Computed values

Crystal, Case, Functional, Remark, "Adsorption energy for molecular (undissociated) adsorption, negative if favourable [eV]"
bare Co(0001) slab, "MoO2Br2 adsorbed, 0.84 nm² surface unit cell", rev-vdW-DF2//r2SCAN+rVV10, this method missed its lab check on desorption; the adsorbed molecule has a nearly broken bond, -2.57